compound & case & method & remark & result \\
\hline
rocksalt-structured GaN with 25% of its cation sites taken by Mg and 12.5% by Ta & 0 GPa, Ga$_{30}$Mg$_{12}$Ta$_{6}$N$_{48}$ quasirandom supercell, single configuration & HSE06 on r2SCAN+rVV10 geometries & not checked against measurements & highest filled level relative to the wurtzite phase's (aligned at the anions) -0.30 eV; lowest empty level relative to the wurtzite phase's (aligned at the anions) -0.15 eV \\
amorphous SiO2 with 4.1 OH per nm² & reaction O-H* + HfCp(NMe2)3 → O-Hf(C5H5)(NMe2)2* + HNMe2 (HfCp(NMe2)3 = (cyclopentadienyl)tris(dimethylamido)hafnium) at a full inhibitor layer of trimethoxy(propyl)silane (bound by Si(nPr)(OMe)3 + H* → SiC5H13O2* + CH4O; 2.8 per nm²), less one molecule per cell,, 1.45 nm² cell, gas at 10 Pa & transition-state theory on optB88-vdW//r2SCAN+rVV10 & not checked against measurements; from a constrained structure, not a true saddle; one patch of a glass that a learned potential made; the slab has a lower form; the top may be a constrained point on the way into the layer; with estimated vibrations & log10 of the net rate per site in s⁻¹, ignoring competing reactions (150 °C) -5.5; log10 of the net rate per site in s⁻¹, ignoring competing reactions (250 °C) -5.4; log10 of the net rate per site in s⁻¹, ignoring competing reactions (350 °C) -5.3 \\